Computed values

MgLu2O4 (Cmce)
functional: mBEEF
mean electron effective mass: 0.38 m_e

orthorhombic Sr5Se2S2Te (Immm)
functional: r2SCAN
remark: doubtful
mean electron effective mass: 0.42 m_e

fcc argon (Fm-3m), at 4 GPa
functional: r2SCAN+D3(BJ)
mean electron effective mass: 0.48 m_e
lab value: Ar (solid, Fm-3m) at ambient pressure: electron mass = 0.45 m_e (from Wannier series of methyl iodide impurity, impurity absorption spectra)

triclinic C14H10In2Cl4O4 (P-1)
functional: rVV10
remark: doubtful: it relaxed to a cell whose proportions differ from the given one's by over 8%
mean electron effective mass: 2.46 m_e

triclinic Tl2GeSe3 (P-1)
functional: PBEsol
mean electron effective mass: 0.31 m_e

rhombohedral Na2BaBe2F8 (R-3m)
functional: SG4
mean electron effective mass: 0.56 m_e

rhombohedral CdZn3Se3Te (R3m), on the lattice of MgZn3Se3Te
functional: PBEsol
mean electron effective mass: 0.07 m_e

triclinic C7H11NO5 (P-1), -2% uniaxial strain along [010]
functional: r2SCAN
remark: doubtful
mean electron effective mass: 7.41 m_e

alpha-oxygen, -1.5% biaxial strain in the (100) plane
functional: LDA
mean electron effective mass: 2.29 m_e

K2AgBr7 (I4/mmm)
functional: PBEsol
mean electron effective mass: 0.12 m_e

monoclinic SbAlCl6 (C2/m)
functional: r2SCAN+D3(BJ)
remark: doubtful
mean electron effective mass: 5.33 m_e

tetragonal ordered GaP0.875Sb0.125 (I-42m)
functional: TPSS
mean electron effective mass: 0.15 m_e